formula	symmetry	method	result	measured
Li2UF8	I4/mmm	DFT (r2SCAN)	magnetic moment per atom 0.0 μB/atom	-
Ra2AcBiO6	Fm-3m	DFT (r2SCAN)	magnetic moment per atom 0.0 μB/atom	-
B4 magnesium selenide	-	DFT (r2SCAN)	high-frequency dielectric constant ε_∞ (r2SCAN) 4.24	MgSe (rock-salt, Fm-3m): electronic permittivity = 5.95
Y4Th3Te12	C2/m	r2SCAN+rVV10	magnetic moment per atom 0.0 μB/atom	-